Computed values

| Formula | Case | Functional | Remark | Result |
|---|---|---|---|---|
| amorphous SiO₂ surface carrying 4.1 × 10¹⁴ OH/cm² | band of the rock of CH3 bonded to C (mixed with the C-C stretch of CH2 bonded to C and Si; skeletal bend at Si bonded to C and three O; the lower in wavenumber of 2 such; one mode per cell) at the reacting site after the step O-H* + Si(nPr)(OMe)3 → O-Si(nPr)(OMe)2* + MeOH, cell area 1.5 nm² | r²SCAN+rVV10 | not checked against measurements; one small patch, and a learned potential made the glass; the product may have lower forms | IR intensity per cell with the field normal to the surface 4.4 km/mol |
| Si(001)-2×1 with all other surface sites capped by H | band of the twist of BH2 bonded to Ge and Si (mixed with the wag of H bonded to B and Si; one mode per cell) at the reacting site after the step B2H6(g) → BH3* + BH3(g) (at the two atoms of one dimer (bare Si and bare Ge)), cell area 2.4 nm² | r²SCAN+rVV10 | not checked against measurements; this method's intensities are noisy on Si and Ge, and weak ones by twofold or more; the product may have lower forms | IR intensity per cell with the field normal to the surface 0.0 km/mol |
| β-Si3N4(0001) with 6.0 NH2 and 6.0 NH per nm² | band of the wag of NH2 bonded to Hf and Si (the 2nd highest in wavenumber of 3 such; one mode per cell) at the reacting site before the step N-HfCl3* + NH3 → N-HfCl2(NH2)* + HCl (earlier: HfCl4 binds at N-H and loses Cl as HCl), 1.5 nm² cell | r²SCAN+rVV10 | not checked against measurements | IR intensity per cell with the field normal to the surface 33 km/mol |
| amorphous Al2O3 with 7.2 OH per nm² | band of the O-H stretch of OH bonded to two Al (the highest in wavenumber of 3 such; one mode per cell), 1.1 nm² cell | r²SCAN+rVV10 | not checked against measurements; one small patch, and a learned potential made the glass | IR intensity per cell with the field normal to the surface 28 km/mol |
| Ge(100)-(2×1), with one OH and one H on each dimer, and every OH on the same side of the row | band of the Ge-O stretch of OH bonded to Ge (one mode per cell) at the reacting site after the step O-H* + Hf(NEtMe)4 → O-Hf(NEtMe)3* + HNEtMe, 1.3 nm² cell | r²SCAN+rVV10 | not checked against measurements; this method's intensities are noisy on Si and Ge, and weak ones by twofold or more; the product may have lower forms | IR intensity per cell with the field normal to the surface 13 km/mol |
| amorphous HfO₂ surface carrying 6.7 × 10¹⁴ OH/cm² | band of the O-H stretch of hydrogen-bonded OH bonded to two Hf (the lower in wavenumber of 2 such; one mode per cell), cell area 1.2 nm² | r²SCAN+rVV10 | not checked against measurements; one small patch, and a learned potential made the glass | IR intensity per cell with the field normal to the surface 260 km/mol |
| hexagonal La₂O₃(0001) hydroxylated to 10.0 OH groups per nm² | band of the O-H stretch of hydrogen-bonded OH bonded to three La (one mode per cell), cell area 1.2 nm² | PBEsol | not checked against measurements; one of several forms of this termination; rough, from few k-points | IR band intensity per simulation cell (sum over both field directions parallel to the surface) 2900 km/mol |
| Si₀.₅Ge₀.₅(100)-(2×1) at 1 ML H coverage (one H on each dimer atom) | band of the antisymmetric deformation of CH3 bonded to N (11 modes per cell) at the reacting site after the step Si-H* + Hf(NMe2)4 → Si-Hf(NMe2)3* + HNMe2, cell area 1.2 nm² | PBEsol | not checked against measurements; one random arrangement of the alloy; the product may have lower forms; rough, from few k-points | IR band intensity per simulation cell (sum over both field directions parallel to the surface) 130 km/mol |